At the r²SCAN + SOC level, CInMn$_{2}$ (P6$_{3}$/mmc, no. 194) shows a manganese orbital moment m$_{orb}$ for S ∥ c of 0.026 μB and a m$_{orb}$(Mn) for M ∥ a of 0.025 μB. At the r²SCAN + SOC level, FeO$_{6}$SbSr$_{2}$ (Fm$\bar{3}$m, no. 225) shows an iron orbital moment m$_{orb}$ for S ∥ c of 0.014 μB and a m$_{orb}$(Fe) for M ∥ a of 0.015 μB.